{"compound": "Zn2SSe", "space_group": "P3m1", "system": "(11-20) surface, 9.6 Å film", "method": "LDA", "E_surf [J m-2]": 0.54}
{"compound": "trigonal PtCuGaAs", "space_group": "P3m1", "system": "(11-20) face, 3.8 Å thin film", "method": "GGA-PBE", "remark": "doubtful: it includes the strain energy of another functional's geometry", "E_surf [J m-2]": 0.72}
{"compound": "trigonal Pb2CdS2Se", "space_group": "P-3m1", "system": "(10-10) face, 3.6 Å thin film", "method": "GGA-PBEsol", "E_surf [J m-2]": 0.46}
{"compound": "HfNb2VC4", "space_group": "R3m", "system": "(11-20) surface, 6.3 Å film", "method": "GGA-PBE", "E_surf [J m-2]": 3.02}
{"compound": "Sn2SeTe", "space_group": "R-3m", "system": "(11-20) surface, 6.5 Å film", "method": "PET-OMAD-S (machine-learned potential)", "E_surf [J m-2]": 0.54}
{"compound": "rhombohedral Ag", "space_group": "R-3m", "system": "(0001) face, 4.7 Å thin film", "method": "MEAM (force field)", "E_surf [J m-2]": 0.82, "measured": "Ag (Fm-3m): mean surface energy 1.12 J/m² (solid at melting point)"}
{"compound": "LuSc2N3", "space_group": "Immm", "system": "(010) surface, 4.6 Å film", "method": "GGA-PBE", "E_surf [J m-2]": 1.11}
{"compound": "tetragonal Ti2AgCu", "space_group": "P4mm", "system": "(110) face, 8.9 Å thin film", "method": "GGA-PBE", "remark": "doubtful: it includes the strain energy of another functional's geometry", "E_surf [J m-2]": 1.66}
{"compound": "monoclinic Cr3Se4", "system": "(001) face, 5.7 Å thin film", "method": "GGA-PBE", "E_surf [J m-2]": 0.88}
{"compound": "orthorhombic ordered Ge0.5Si0.5O2", "space_group": "C2221", "system": "(110) face, 5.1 Å thin film", "method": "GGA-PBE", "E_surf [J m-2]": 0.53}
{"compound": "tetragonal WGe2", "space_group": "I4/mmm", "system": "(100) face, 14.9 Å thin film", "method": "GGA-PBE", "remark": "doubtful: it includes the strain energy of another functional's geometry", "E_surf [J m-2]": 1.88}
{"compound": "trigonal CoIr2", "space_group": "P-3m1", "system": "(0001) face, 12.7 Å thin film", "method": "GGA-PBEsol", "E_surf [J m-2]": 2.23}
{"compound": "monoclinic YScInN3", "space_group": "C2/m", "system": "(100) face, 9.8 Å thin film", "method": "r²SCAN", "E_surf [J m-2]": 2.39}
{"compound": "trigonal ordered Cd0.5Zn0.5Te", "space_group": "P3m1", "system": "(11-20) face, 13.3 Å thin film", "method": "PET-OMAD-S (machine-learned potential)", "E_surf [J m-2]": 0.22}
{"compound": "zinc-blende InP", "space_group": "F-43m", "system": "(110) surface, 8.4 Å film", "method": "LDA", "remark": "doubtful: it includes the strain energy of another functional's geometry", "E_surf [J m-2]": 0.76, "measured": "surface energy 0.86 J/m² (single crystal, (110) face, indentation bend fracture)"}
{"compound": "zinc-blende GaN", "space_group": "F-43m", "system": "(110) face, 6.4 Å thin film", "method": "r²SCAN", "remark": "doubtful: it includes the strain energy of another functional's geometry", "E_surf [J m-2]": 1.95}
{"compound": "rhombohedral Pb2CGe", "space_group": "R3m", "system": "(11-20) face, 6.1 Å thin film", "method": "GGA-PBEsol", "E_surf [J m-2]": -0.15}
{"compound": "orthorhombic Ti2PtPdSi2", "space_group": "Pmn21", "system": "(100) face, 3.8 Å thin film", "method": "GGA-PBEsol", "remark": "doubtful: it includes the strain energy of another functional's geometry", "E_surf [J m-2]": 2.39}
{"compound": "monoclinic ScAl2In3N6", "space_group": "C2/m", "system": "(010) face, 4.7 Å thin film", "method": "vdW-DF2", "remark": "doubtful: it includes the strain energy of another functional's geometry", "E_surf [J m-2]": 1.68}
{"compound": "orthorhombic CoCu3", "space_group": "Pmmm", "system": "(110) face, 6.1 Å thin film", "method": "PET-OMat-S (machine-learned potential)", "E_surf [J m-2]": 1.57}
{"compound": "cubic Mg3Ru2", "space_group": "P4132", "system": "(001) face, 3.5 Å thin film", "method": "MACE-MPA-0 (machine-learned potential)", "E_surf [J m-2]": 1.37}
{"compound": "tetragonal HfO2", "space_group": "P42/nmc", "system": "(100) face, 19.7 Å thin film", "method": "GGA-PBEsol", "remark": "doubtful: it includes the strain energy of another functional's geometry", "E_surf [J m-2]": 1.34}
{"compound": "CdTe", "system": "(110) face, 13.8 Å thin film", "method": "GGA-PBEsol", "E_surf [J m-2]": 0.27}
{"compound": "rhombohedral ordered Mg0.75Zn0.25Se", "space_group": "R-3m", "system": "(11-20) face, 3.8 Å thin film", "method": "PET-MAD-S 1.6 (machine-learned potential)", "E_surf [J m-2]": 0.30}